Simulation summary

Task: estimate the GGA-PBEsol result for a V<sub>Se</sub><sup>×</sup> center (site 3 of 3) in Na<sub>2</sub>Nb<sub>2</sub>Se<sub>3</sub>S (P3m1, no. 156) (relative to the pure elements, supercell of 32 atoms).
Answer: ΔE<sub>f</sub> 3.73 eV